First-principles data

Within DFT-r2SCAN, the (010) surface of Cu2SiS3 (Cmc21) (ending in Cu2SiS3 over Cu2SiS3) is found to have a bulk CBM minus lowest unoccupied surface-state energy of 0.20 eV and a mean tensile surface stress (τ11 + τ22)/2 of -0.1 N/m. A (101̄0)-oriented surface of SSe₂Sr₃ (No. 164) (top layer Sr (out of SrSe), then Se (out of SrSe) and SrS) was studied in r2SCAN+rVV10, where its bulk CBM minus lowest unoccupied surface-state energy equals 0.91 eV and its mean tensile surface stress (τ11 + τ22)/2 equals -0.5 N/m. The (2-21) surface of Ni9O10 (P-1) (ending in O over Ni9O8) was studied in r2SCAN+U, where its bulk CBM minus lowest unoccupied surface-state energy equals 0.26 eV and its mean tensile surface stress (τ11 + τ22)/2 equals 3.3 N/m. A (110)-oriented surface of iron aluminate (No. 141) (top layer half a layer of Fe, then 2 O) was studied in r2SCAN+U, where its bulk CBM minus lowest unoccupied surface-state energy equals 1.30 eV and its mean tensile surface stress (τ11 + τ22)/2 equals 1.8 N/m. A (101̄1)-oriented surface of As₂CaGa₂ (No. 166) (top layer Ga, then As) was studied in DFT-r2SCAN, where its bulk CBM minus lowest unoccupied surface-state energy equals 0.25 eV and its mean tensile surface stress (τ11 + τ22)/2 equals 1.7 N/m. Within DFT-r2SCAN, a (101̄1)-oriented surface of high quartz (silica) (top layer O, then Si) is found to have a bulk CBM minus lowest unoccupied surface-state energy of 0.48 eV and a mean tensile surface stress (τ11 + τ22)/2 of 2.2 N/m. Within DFT-r2SCAN, a (111)-oriented surface of BaCu₃O₄ (No. 65) (top layer O, then Cu) is found to have a bulk CBM minus lowest unoccupied surface-state energy of 0.17 eV and a mean tensile surface stress (τ11 + τ22)/2 of 0.1 N/m. Within r2SCAN+rVV10, the (100) surface of Ba2MnS3 (Pnma) (ending in Ba over S (out of MnS), Ba, S, Mn (out of MnS) and S) is found to have a bulk CBM minus lowest unoccupied surface-state energy of 0.47 eV and a mean tensile surface stress (τ11 + τ22)/2 of 0.0 N/m. Within r2SCAN+U, a (110)-oriented surface of Ba₃MnO₉Sb₂ (No. 15) (top layer half a layer of Ba₂Mn₂, then O) is found to have a bulk CBM minus lowest unoccupied surface-state energy of 0.65 eV and a mean tensile surface stress (τ11 + τ22)/2 of -0.1 N/m. Within DFT-r2SCAN, a (110)-oriented surface of chalcopyrite MgP₂Sn (top layer MgP2Sn, then MgP2Sn) is found to have a bulk CBM minus lowest unoccupied surface-state energy of 0.44 eV and a mean tensile surface stress (τ11 + τ22)/2 of 0.5 N/m. Within DFT-r2SCAN, the (001) surface of Ba4ZrN4 (P-1) (ending in Ba over BaN2) (remark: The ionisation energy lies outside the usual range, so it may be wrong) is found to have a bulk CBM minus lowest unoccupied surface-state energy of 1.18 eV and a mean tensile surface stress (τ11 + τ22)/2 of 0.7 N/m. A (0001)-oriented surface of Ba₃Lu₄O₉ (No. 155) (top layer Lu, then 3 O) was studied in DFT-r2SCAN, where its bulk CBM minus lowest unoccupied surface-state energy equals 2.49 eV and its mean tensile surface stress (τ11 + τ22)/2 equals -2.2 N/m. Within DFT-r2SCAN, a (011̄2)-oriented surface of As₆O₂₄SrZr₄ (No. 148) (top layer As, then O) is found to have a bulk CBM minus lowest unoccupied surface-state energy of 1.20 eV and a mean tensile surface stress (τ11 + τ22)/2 of 0.7 N/m. A (100)-oriented surface of tellurium tetrafluoride (No. 19) (top layer F, then F and TeF) was studied in r2SCAN+rVV10, where its bulk CBM minus lowest unoccupied surface-state energy equals 0.43 eV and its mean tensile surface stress (τ11 + τ22)/2 equals 0.1 N/m. Within r2SCAN+U, a (011̄2)-oriented surface of F₆HfTi (No. 166) (top layer F, then HfTiF₄) is found to have a bulk CBM minus lowest unoccupied surface-state energy of 0.37 eV and a mean tensile surface stress (τ11 + τ22)/2 of 0.6 N/m. A (110)-oriented surface of GeS₃Si (No. 14) (top layer Ge, then 2 S) was studied in r2SCAN+rVV10, where its bulk CBM minus lowest unoccupied surface-state energy equals 0.30 eV and its mean tensile surface stress (τ11 + τ22)/2 equals 0.1 N/m. Within r2SCAN+U, a (130)-oriented surface of CaTi2O4-type magnesium chromite (top layer O, then Mg) is found to have a bulk CBM minus lowest unoccupied surface-state energy of 0.98 eV and a mean tensile surface stress (τ11 + τ22)/2 of 2.6 N/m. The (01-15) surface of delafossite AgAlO2 (R-3m) (ending in half a plane of Ag over O) was studied in DFT-r2SCAN, where its bulk CBM minus lowest unoccupied surface-state energy equals 0.44 eV and its mean tensile surface stress (τ11 + τ22)/2 equals 1.2 N/m. Within DFT-r2SCAN, the (001) surface of Be5Te3Se2 (I-4m2) (ending in half a plane of Be over Se, Be and Te) is found to have a bulk CBM minus lowest unoccupied surface-state energy of 0.17 eV and a mean tensile surface stress (τ11 + τ22)/2 of -0.9 N/m. A (021)-oriented surface of Cl₂Ni₃O₁₀Se₄ (No. 12) (top layer O (out of SeO), then Se (out of SeO) and NiO₂Cl) was studied in r2SCAN+U, where its bulk CBM minus lowest unoccupied surface-state energy equals 0.35 eV and its mean tensile surface stress (τ11 + τ22)/2 equals 0.5 N/m. A (010)-oriented surface of sodium copper trifluoride (No. 14) (top layer F, then F and Na) was studied in DFT-r2SCAN, where its bulk CBM minus lowest unoccupied surface-state energy equals 0.46 eV and its mean tensile surface stress (τ11 + τ22)/2 equals 1.1 N/m. Within DFT-r2SCAN, a (101)-oriented surface of CaP₂Si (No. 122) (top layer half a layer of P, then Ca) is found to have a bulk CBM minus lowest unoccupied surface-state energy of 0.75 eV and a mean tensile surface stress (τ11 + τ22)/2 of 0.0 N/m. Within DFT-r2SCAN, the (101) surface of Li2O (Pnma) (ending in Li2O over Li) (remark: The electron affinity lies outside the usual range, so it may be wrong) is found to have a bulk CBM minus lowest unoccupied surface-state energy of 4.63 eV and a mean tensile surface stress (τ11 + τ22)/2 of -0.8 N/m. Within DFT-r2SCAN, the (11-20) surface of MgScAlO4 (R3m) (ending in MgScAlO4 over MgScAlO4) is found to have a bulk CBM minus lowest unoccupied surface-state energy of 0.61 eV and a mean tensile surface stress (τ11 + τ22)/2 of 1.2 N/m. The (001) surface of perovskite CuSeO3 (Pnma) (ending in O over 2 O) was studied in DFT-r2SCAN, where its bulk CBM minus lowest unoccupied surface-state energy equals 0.11 eV and its mean tensile surface stress (τ11 + τ22)/2 equals 0.0 N/m. A (111)-oriented surface of CuF₆Ge (No. 2) (top layer F, then 2 F) was studied in DFT-r2SCAN, where its bulk CBM minus lowest unoccupied surface-state energy equals 0.68 eV and its mean tensile surface stress (τ11 + τ22)/2 equals 1.6 N/m. Within DFT-r2SCAN, a (110)-oriented surface of FLiN₈Si₄Sr₄ (No. 104) (top layer half a layer of N, then Si) is found to have a bulk CBM minus lowest unoccupied surface-state energy of 0.46 eV and a mean tensile surface stress (τ11 + τ22)/2 of -0.5 N/m. A (011)-oriented surface of Co₂F₈MgSr (No. 10) (top layer half a layer of MgF₂, then F) was studied in r2SCAN+U, where its bulk CBM minus lowest unoccupied surface-state energy equals 0.43 eV and its mean tensile surface stress (τ11 + τ22)/2 equals 0.1 N/m. Within DFT-r2SCAN, a (001)-oriented surface of AlGaP₂ (No. 115) (top layer half a layer of Ga, then P) is found to have a bulk CBM minus lowest unoccupied surface-state energy of 0.68 eV and a mean tensile surface stress (τ11 + τ22)/2 of -0.2 N/m. Within DFT-r2SCAN, a (001)-oriented surface of gamma-copper molybdate (top layer O, then O, Cu, O, O, Mo, Cu, O, O, Mo, 2 O, O and O) is found to have a bulk CBM minus lowest unoccupied surface-state energy of 0.34 eV and a mean tensile surface stress (τ11 + τ22)/2 of -0.5 N/m. Within DFT-r2SCAN, the (102) surface of EuCuTeF (P4/nmm) (ending in CuF over Te) is found to have a bulk CBM minus lowest unoccupied surface-state energy of 0.18 eV and a mean tensile surface stress (τ11 + τ22)/2 of 0.6 N/m. Within DFT-r2SCAN, the (001) surface of AlSiO3(OH) (P21/c) (ending in O over SiH) is found to have a bulk CBM minus lowest unoccupied surface-state energy of 1.98 eV and a mean tensile surface stress (τ11 + τ22)/2 of 4.9 N/m.